Computed values

With r2SCAN, we obtain for the Ca4ScAsS4 (112) surface (P4/nmm) a surface energy σ of 0.7 J/m^2.
With r2SCAN+rVV10, we obtain for the (112) surface of Y2MgSe4 (C2/m) a surface energy σ of 0.6 J/m^2.
Calculations on the AlVN2 (10-11) surface (P6_3/mmc) with r2SCAN (remark: may be polar) yield a surface energy σ of 2.8 J/m^2.
Calculations on a (112) slab of VP (vanadium phosphide) (I4_1md) with r2SCAN yield a surface energy σ of 2.1 J/m^2.